Within r2SCAN ΔSCF, an In atom (with a share of the trapped electrons; neighbours O at 2.16, 2.29, 2.30 and 2.50 Å; nearest metal In at 2.84 Å; 1.77 Å from the defect) at an O vacancy holding one H (charge -1; as H on metal; the missing O was bonded to 2 In and 1 Zn; nearest metals In at 1.5 Å, In at 1.8 Å, Zn at 2.1 Å, Ga at 3.3 Å and Zn at 3.5 Å) in InGaZnO₄ in a low-density amorphous state at 5.24 g/cm³ (remark: not checked against measurements; a learned potential made the glass; it may ionize in a larger cell; metals trap two of the electrons, and in HSE06 such forms are almost never as stable as charge +1; without the cell's charged background, about 0.2 eV higher per unit of positive charge) is found to have a core-electron binding energy shift ΔCEBE of In 3d from the In mean in the defect-free film of -0.25 eV. Within PBEsol ΔSCF on r2SCAN+rVV10 geometries, a surface W atom (bonded to 10 W, and to C of the adsorbate; level with the adsorbate-free surface's top heavy atom) beside reacted COS (split into CO (on W) and S (on W)) on bare W(110) (coverage 0.88 per nm²) (remark: its lab check passed, but had no case like this; other products may be lower) is found to have a binding energy of the W 4f7/2 photoemission line (zero at the Fermi level, calibrated using one measured line) of 31.20 eV and a W 4f7/2 binding energy shift relative to the substrate peak of -0.19 eV. The band of the O-H stretch of OH bonded to Si (one mode per cell) at the reacting site before the step O-SiMe3* + BCl3 → O-BCl2* + SiMe3Cl (earlier: SiMe3(NMe2) binds at O-H and loses NMe2 as HNMe2) on hydroxylated (101) face of α-cristobalite SiO₂ with 4.9 OH nm⁻² present as single silanols (1.6 nm² cell) was studied in r2SCAN+rVV10 (remark: such values missed their lab check in r2SCAN+rVV10), where its ω_harm equals 3783 cm^-1, its anharmonic vibrational frequency in the Morse approximation equals 3595 cm^-1 and its harmonic vibrational frequency upon H-to-D isotopic substitution equals 2755 cm^-1. Within r2SCAN+rVV10, N₂ on clean Al(111) (coverage 0.91 per nm², intact) is found to have a ΔΦ of -0.02 eV. Within r2SCAN+rVV10, a free-standing (111) film of 6 cation layers cut from polar orthorhombic (Pca21) Hf0.5Zr0.5O2 (polar axis c, Hf and Zr in alternate planes, with 1 × (OH⁻ added on the positive face and H⁺ added on the negative face), doped with 1 Ge for Hf per 45 Å² cell, dopants in the outermost cation layer at the polarization's negative face) (remark: not checked against measurements; includes a lasting rearrangement of the host; sensitive to the arrangement of H; the k-mesh can miss a band edge) is found to have a surface ionization energy at the positive end of the polarization of 6.58 eV, an ionization energy of the negative polar surface of 5.99 eV, an electron affinity E_vac − E_C on the side with positive bound polarization charge of 2.95 eV, an E_vac − E_CBM at the negative polar face of 2.36 eV and a calculated VBM–CBM gap (counting any surface states) of 3.63 eV. A S-on-Si substitution in 4H-silicon carbide (4H polytype, charge +2, C3v symmetry) was studied in RPBE at r2SCAN's lattice, where its average S–C bond length over 4 bonds to the defect S equals 1.801 Å. A Zr–O defect pair (Zr_La–Oᵢ) in hexagonal lanthanum(III) oxide [P-3m1] (charge +2, spin 1/2, about C1 symmetry, nucleus: O with 4 La at 2.37 to 2.40 Å, 2.76 Å from the atom with the most spin) was studied in r2SCAN on HSE06 geometries, where its e²qQ/h for ¹⁷O equals -0.55 MHz and its local spin population from Voronoi analysis equals 0.046 electrons. Within HISS, Fe on Ga's site next to a vacancy of N in wurtzite GaN [P63mc] (net spin 4 μB at charge +2 and 5 μB at charge +1) (remark: such values missed their lab check) is found to have a luminescence band width at 0 K for capture of an electron by the defect with charge +2 of 0.40 eV. Within r2SCAN, an O atom (bonded to 2 In and 2 Zn; 3.18 Å from the defect) at an O vacancy holding one H (charge +1; as H on metal; the missing O was bonded to 2 In and 2 Zn; nearest metals Zn at 1.7 Å, In at 2.2 Å, In at 2.5 Å, Zn at 2.7 Å and Ga at 3.2 Å) in a-InGaZnO (In:Ga:Zn = 1:1:2) (remark: not checked against measurements; a learned potential made the glass; without the cell's charged background, about 0.2 eV higher per unit of positive charge; with the core hole its sign may differ) is found to have a ΔE_B(O 1s, initial state) with respect to the pristine-film O average of -0.36 eV and an initial-state ΔBE(O 1s) vs. the same atom without the defect of -0.32 eV. A Zn–Zn defect pair (Zn_Al–Zn_Al) in sapphire (aluminium oxide) (in its lowest form at each charge) was studied in HSE06 (remark: the spin is unsure; the supercell may bias an open shell's anisotropy; not checked against measurements), where its hydrostatic strain-induced shift in formation energy for charge state q = +1 at ΔV/V = -1.5%, with E_F at the valence band maximum equals 216 meV, its hydrostatic strain-induced shift in formation energy for charge state q = +1 at ΔV/V = +1.5%, with E_F at the valence band maximum equals -220 meV, its formation energy at -2% (001) biaxial strain relative to the unstrained crystal, charge state +1, Fermi level at the valence band maximum equals 489 meV, its formation energy at +2% (001) biaxial strain relative to the unstrained crystal, charge state +1, Fermi level at the valence band maximum equals -391 meV, its formation enthalpy change of the defect in charge state +1 with uniaxial loading along [100] to -1% strain, preferred orientation, Fermi energy at the valence-band edge equals 81 meV and its formation enthalpy change of the defect in charge state +1 with uniaxial loading along [100] to +1% strain, preferred orientation, Fermi energy at the valence-band edge equals -81 meV. Within r2SCAN+rVV10//rev-vdW-DF2, the reaction CH3CH2I* → CH3CHI* + H* on Rh(111) precovered with 9.9 CO per nm² (1.01 nm² cell) (remark: the same calculation in rev-vdW-DF2 missed its lab check on clean surfaces' barriers; the slab's lower magnetic state isn't used; the clean surface's value is doubtful) is found to have a transition-state energy relative to that on the clean surface, both referenced to the gas phase of 1.32 eV. The reaction Si-Si + HCl → Si-Cl + H-Si of one molecule with one Si-Si bond in amorphous Si₄₀O₇₀ cell representing SiOₓ at x = 1.75 (lowest found in a search over such bonds) was studied in r2SCAN on r2SCAN+rVV10 geometries (remark: the same calculation in r2SCAN+rVV10 missed its lab check on reaction energies; the glass is a bond-switching model), where its ΔE_rxn (vs. free molecule + empty glass, negative = favourable) equals -0.72 eV.